{"compound": "CsRb₈AuO", "space_group": "Cmcm, #63", "system": "wavelength: 633, thickness: 10", "method": "r2SCAN, from the optical spectrum", "plasma energy of the free electrons [eV]": 1.75}
{"compound": "LaPd3Se4", "space_group": "Pm-3n", "method": "r2SCAN", "density [g/cm³]": 7.25, "energy above competing phases [meV/atom]": -10, "cohesive energy [eV/atom]": 4.29, "states at Fermi level [per eV per atom]": 0.41}
{"compound": "BAsO₃", "space_group": "P2₁2₁2₁, #19", "method": "r2SCAN", "density [g/cm³]": 3.17, "energy above competing phases [meV/atom]": 41, "cohesive energy [eV/atom]": 5.38}
{"compound": "CaSn(OH)₂S₂", "space_group": "P-3m1, #164", "method": "HSE06", "remark": "or more", "electron mass in HSE06, in the heaviest direction [mₑ]": 50, "least vertical distance from the electrons' band to the next, near its edge, in HSE06 [eV]": 3}
{"compound": "Ba3Nb5O14N", "space_group": "Pc", "method": "r2SCANh", "remark": "without LO-TO splitting", "highest zone-center phonon [cm-1]": 994}
{"compound": "Ba₂Pb", "space_group": "P6₃/mmc, #194", "method": "HSE06", "magnetic moment [μB/atom]": 0.0}
{"compound": "BaPbFeNbO₆", "space_group": "Aem2, #39", "method": "r2SCAN+U, an upper bound", "depth of the polar well [meV per atom]": 3.1, "barrier to reversing the polarisation [meV per atom]": 3.1}
{"compound": "Ta₂ZnGa₅", "space_group": "P-4m2, #115", "system": "spin-orbit: if heavy", "method": "Ziman's formula (on r2SCAN's electron-phonon coupling, with PBEsol's spin-orbit correction)", "rise of the phonon-limited resistivity with temperature at 300 K in r2SCAN, with any correction for spin-orbit coupling [% per K]": 0.362}
{"compound": "Si₅C₂N₄", "space_group": "Cm, #8", "method": "HSE06", "volume [Å³/atom]": 10}
{"compound": "MgRhGe", "space_group": "P4/nmm, #129", "method": "r2SCAN", "volume [Å³/atom]": 17}
{"compound": "TaNbN2", "space_group": "P-6", "system": "(10-10) surface", "method": "r2SCAN", "surface energy [J/m2]": 3.1}
{"compound": "Cs₄Hg₃ZnIn₂Al₂Te₁₂", "space_group": "C2/c, #15", "method": "r2SCAN", "lattice thermal conductivity along b at 300 K by the Boltzmann equation in r2SCAN [W/(m K)]": 0.29, "free path beyond which half of the heat is carried at 300 K by the Boltzmann equation in r2SCAN [nm]": 23.9, "share of the heat-carrying phonons' scattering that is by four-phonon collisions at 300 K by the Boltzmann equation in r2SCAN [%]": 25.3, "lattice thermal conductivity in its best direction at 300 K by the Boltzmann equation in r2SCAN [W/(m K)]": 0.29}